When trigonal La4Mg3W3O18 (lanthanum magnesium tungsten oxide) in P-3, no. 147 is calculated with HSE06, the calculated band-gap energy is 4.08 eV.

When rhombohedral In2Al2C (indium aluminum carbide) in R-3m, no. 166 is calculated with r²SCAN, the calculated band-gap energy is 0.00 eV.

We ran HSE06 on tetragonal TiSr2GeO6 in P4/mmm, no. 123 and found that its calculated band-gap energy is 3.35 eV.

We ran G0W0 with spin-orbit coupling on cubic ordered InAs0.25P0.75 in P-43m, no. 215 and found that its calculated band-gap energy is 1.09 eV.

When tetragonal In2BeMg3Li2Te8 in P-4, no. 81 is calculated with HSE06, the calculated band-gap energy is 2.62 eV.

When Cd2Nb2O7 in I-42d is calculated with r²SCAN, the calculated band-gap energy is 2.59 eV.

We ran HSE06+D3 on rhombohedral N2H8ThW6S20Br14 in R-3, no. 148 and found that its calculated band-gap energy is 3.09 eV.

We ran HSE06 on monoclinic Ac2GaN3 (actinium gallium nitride) in C2/c, no. 15 and found that its calculated band-gap energy is 2.69 eV.

When tetragonal ordered Mg0.9375Zn0.0625S in P-42m, no. 111 is calculated with r²SCAN, the calculated band-gap energy is 4.01 eV.

When Rb2Li2SeS in P4mm is calculated with r2SCAN+rVV10, the calculated band-gap energy is 3.16 eV.

We ran r²SCAN on tetragonal Zr2N2Te in P4_2/nmc, no. 137 and found that its calculated band-gap energy is 1.11 eV.

When rhombohedral KAcO2 (potassium actinium oxide) in R-3m, no. 166 is calculated with DD-r2SCANH with spin-orbit coupling, the calculated band-gap energy is 5.70 eV.

When rhombohedral intermetallic LiAu14Zn10In3 in R3, no. 146 is calculated with r²SCAN, the calculated band-gap energy is 0.00 eV.

We ran HSE06 on WReON3H2 in Pm and found that its calculated band-gap energy is 1.31 eV.

We ran r²SCAN on hexagonal RbNbS2 (rubidium niobium sulfide) in P6_3/mmc, no. 194 and found that its calculated band-gap energy is 0.89 eV.

We ran HSE06+D3 on monoclinic Zn9O9HF in P2_1, no. 4 and found that its calculated band-gap energy is 2.62 eV.

We ran HSE06 on cubic PbZn26Te27 (lead zinc telluride) in F-43m, no. 216 and found that its calculated band-gap energy is 1.36 eV.

We ran HSE06+D3 on orthorhombic stannous oxide in Cmcm, no. 63 and found that its calculated band-gap energy is 1.38 eV. Experiment gives SnO (P4/nmm) a band gap of 0.7 eV.

We ran r²SCAN on tetragonal intermetallic RhPb2 in I4/mcm, no. 140 and found that its calculated band-gap energy is 0.00 eV. In experiments on it, the band gap is 0 eV (C16, a metal, no gap).

When tetragonal Pb3O4H2 in P-42_1c, no. 114 is calculated with HSE06, the calculated band-gap energy is 3.66 eV.

We ran HSE06 on orthorhombic Ca2GaAlO5 (calcium gallium aluminum oxide) in Ima2, no. 46 and found that its calculated band-gap energy is 4.56 eV.

When CsGaOF2 in Pbcm is calculated with r²SCAN, the calculated band-gap energy is 4.43 eV.

When HfZnAsN in P4/nmm is calculated with HSE06, the calculated band-gap energy is 0.87 eV.

We ran r²SCAN on rock-salt CaO in Fm-3m (no spin) and found that its calculated band-gap energy is 4.20 eV. Measurements on CaO (Fm-3m) find a band gap of 6.9 eV (direct, optical).